Computed values

Within HSE06 on r2SCAN geometries, an O atom (bonded to 2 In and 1 Ga; 2.77 Å from the defect) at an O vacancy (charge 0; the missing O was bonded to 3 In and 1 Zn; nearest metals In at 1.8 Å, In at 2.1 Å, Zn at 2.4 Å, In at 2.4 Å and Ga at 2.9 Å) in amorphous 3:1:1 indium-gallium-zinc oxide (remark: such values missed their lab check; a learned potential made the glass) is found to have a quadrupole coupling C_Q of ¹⁷O of 5.70 MHz. Within LAK on r2SCAN geometries, an O atom (bonded to 1 In and 2 Ga; 2.92 Å from the defect) at an O vacancy holding one H (charge -1; as H on metal; the missing O was bonded to 1 In and 2 Ga; nearest metals Ga at 1.6 Å, In at 1.7 Å, Ga at 2.1 Å, Ga at 3.2 Å and Ga at 3.8 Å) in amorphous In-Ga-O with In:Ga = 1:2 (remark: such values missed their lab check; a learned potential made the glass; metals trap two of the electrons, and in HSE06 such forms are almost never as stable as charge +1) is found to have a quadrupole coupling C_Q of ¹⁷O of -3.43 MHz. An O atom (bonded to 2 In, 1 Ga and 1 Zn at 1.92 to 2.25 Å) in amorphous 4:1:1 indium-gallium-zinc oxide (no defects, quench #7) was studied in r2SCAN with semicore states (remark: such values missed their lab check; a learned potential made the glass), where its quadrupole coupling C_Q of ¹⁷O equals -2.36 MHz. Within DFT (r2SCAN), an O atom (bonded to 3 Ga; 3.86 Å from the defect) (the higher in coupling of 2 such) at an O vacancy (charge 0; the missing O was bonded to 3 Ga; nearest metals Ga at 1.5 Å, Ga at 1.7 Å, Ga at 2.9 Å, Ga at 3.0 Å and Zn at 3.5 Å) in amorphous Ga-Zn-O with Ga:Zn = 5:1 (remark: such values missed their lab check; a learned potential made the glass) is found to have a quadrupole coupling C_Q of ¹⁷O of 5.40 MHz and a field-gradient asymmetry η of 0.84. An O atom (bonded to 1 In and 3 Zn; 3.49 Å from the defect) at interstitial H (charge -1; as H on metal; nearest metals Zn at 1.7 Å, Zn at 1.7 Å, Zn at 2.9 Å, Zn at 3.1 Å and Zn at 3.2 Å) in amorphous In-Zn-O with In:Zn = 1:5 was studied in DFT (r2SCAN) (remark: such values missed their lab check; a learned potential made the glass; usually not the lowest form at this charge), where its quadrupole coupling C_Q of ¹⁷O equals -2.42 MHz and its field-gradient asymmetry η equals 0.34. An O atom (bonded to 1 In, 1 Ga and 2 Zn; 3.42 Å from the defect) at interstitial H (charge +1; as a hydroxyl; nearest metals Zn at 2.3 Å, Zn at 2.5 Å, Ga at 2.7 Å, Ga at 3.0 Å and In at 3.0 Å) in amorphous InGaZnO4 (cooled at 270 K/ps) was studied in DFT (r2SCAN) (remark: such values missed their lab check; a learned potential made the glass), where its quadrupole coupling C_Q of ¹⁷O equals 3.63 MHz and its field-gradient asymmetry η equals 0.58. Within HSE06 on r2SCAN geometries, an O atom (bonded to 1 In and 3 Zn; 3.43 Å from the defect) at interstitial H (charge -1; as a hydroxyl; nearest metals Zn at 2.5 Å, Zn at 2.7 Å, In at 2.8 Å, Zn at 2.8 Å and In at 3.1 Å) in amorphous In-Zn-O with In:Zn = 1:2 (remark: such values missed their lab check; a learned potential made the glass; it may ionize in a larger cell; metals trap two of the electrons, and in HSE06 such forms are almost never as stable as charge +1; includes a lasting rearrangement of the glass) is found to have a quadrupole coupling C_Q of ¹⁷O of -1.31 MHz. An O atom (bonded to 3 In; 3.11 Å from the defect) at an O vacancy with one H 3.3 Å away (charge -1; as H on metal; the missing O was bonded to 3 In; the metals nearest to the vacant site are In at 1.4 Å, In at 1.9 Å, In at 2.3 Å, In at 3.1 Å and In at 3.8 Å) in In2O3 in the amorphous state was studied in LAK on r2SCAN geometries (remark: such values missed their lab check; a learned potential made the glass; metals trap two of the electrons, and in HSE06 such forms are almost never as stable as charge +1), where its quadrupole coupling C_Q of ¹⁷O equals 4.82 MHz. An O atom (bonded to 2 In and 1 Ga; 3.58 Å from the defect) at an O vacancy (charge +2; the missing O was bonded to 1 In and 2 Ga; nearest metals Ga at 2.3 Å, Ga at 2.4 Å, In at 2.6 Å, Zn at 2.8 Å and Ga at 3.1 Å) in amorphous 2:3:1 indium-gallium-zinc oxide was studied in LAK on r2SCAN geometries (remark: such values missed their lab check; a learned potential made the glass; includes a lasting rearrangement of the glass), where its quadrupole coupling C_Q of ¹⁷O equals 4.55 MHz. Within LAK on r2SCAN geometries, an O atom (bonded to 1 In and 2 Ga at 1.82 to 2.18 Å) in amorphous 1:2:1 indium-gallium-zinc oxide (no defects, quench #5) (remark: such values missed their lab check; a learned potential made the glass) is found to have a quadrupole coupling C_Q of ¹⁷O of 4.71 MHz. Within LAK on r2SCAN geometries, an O atom (bonded to 2 In, 1 Ga and 1 Zn; 3.17 Å from the defect) at interstitial H (charge -1; as H on metal; nearest metals Zn at 1.9 Å, Ga at 2.0 Å, In at 2.1 Å, In at 3.1 Å and In at 3.1 Å) in amorphous 10:1:1 indium-gallium-zinc oxide (remark: such values missed their lab check; a learned potential made the glass; usually not the lowest form at this charge) is found to have a quadrupole coupling C_Q of ¹⁷O of 3.92 MHz. An O atom (of a hydroxyl; neighbours Zn at 2.14 Å (which has 5 O), In at 2.18 Å (5 O), In at 2.36 Å (6 O), In at 2.50 Å (6 O); H at 0.978 Å; 0.98 Å from the defect) at interstitial H (charge +1; as a hydroxyl; nearest metals In at 2.3 Å, In at 2.5 Å, In at 2.6 Å, Zn at 2.7 Å and In at 2.8 Å) in amorphous 3:2:1 indium-gallium-zinc oxide was studied in HSE06 on r2SCAN geometries (remark: such values missed their lab check; a learned potential made the glass), where its quadrupole coupling C_Q of ¹⁷O equals -5.26 MHz and its field-gradient asymmetry η equals 0.24. An O atom (bonded to 2 Ga and 2 Zn; 2.98 Å from the defect) at an O vacancy holding one H (charge +1; as H on metal; the missing O was bonded to 2 Ga and 1 Zn; nearest metals Ga at 1.8 Å, Zn at 2.0 Å, Ga at 3.1 Å, Ga at 3.5 Å and Zn at 3.6 Å) in amorphous Ga-Zn oxide (Ga:Zn = 1:1) was studied in LAK on r2SCAN geometries (remark: such values missed their lab check; a learned potential made the glass), where its quadrupole coupling C_Q of ¹⁷O equals 1.89 MHz. Within DFT (r2SCAN), an O atom (bonded to 3 In and 1 Ga; 3.64 Å from the defect) at an O vacancy holding two H (charge +2; as one H on metal and a hydroxyl; the missing O was bonded to 2 In and 2 Ga; nearest metals Ga at 1.9 Å, In at 2.2 Å, In at 2.3 Å, Ga at 3.3 Å and Ga at 3.5 Å) in amorphous In-Ga oxide (In:Ga = 2:1) (remark: such values missed their lab check; a learned potential made the glass) is found to have a quadrupole coupling C_Q of ¹⁷O of 1.44 MHz and a field-gradient asymmetry η of 0.57. An O atom (bonded to 2 Ga and 2 Zn; 3.00 Å from the defect) at an O vacancy holding one H (charge -1; as H on metal; the missing O was bonded to 1 In, 1 Ga and 2 Zn; nearest metals Zn at 1.9 Å, Zn at 2.0 Å, Ga at 2.0 Å, In at 2.2 Å and Zn at 2.8 Å) in amorphous 1:3:6 indium-gallium-zinc oxide was studied in HSE06 on r2SCAN geometries (remark: such values missed their lab check; a learned potential made the glass; it may ionize in a larger cell; metals trap two of the electrons, and in HSE06 such forms are almost never as stable as charge +1), where its quadrupole coupling C_Q of ¹⁷O equals 3.89 MHz. Within LAK on r2SCAN geometries, an O atom (of a hydroxyl; neighbours Zn at 2.01 Å (which has 4 O), Zn at 2.04 Å (4 O), Zn at 2.24 Å (5 O); H at 0.987 Å; 0.99 Å from the defect) at interstitial H (charge -1; as a hydroxyl; nearest metals Zn at 2.3 Å, Zn at 2.3 Å, Ga at 2.4 Å, Zn at 2.4 Å and Zn at 2.6 Å) in amorphous Ga-Zn-O with Ga:Zn = 1:5 (remark: such values missed their lab check; a learned potential made the glass; it may ionize in a larger cell; metals trap two of the electrons, and in HSE06 such forms are almost never as stable as charge +1) is found to have a quadrupole coupling C_Q of ¹⁷O of -4.83 MHz and a field-gradient asymmetry η of 0.75.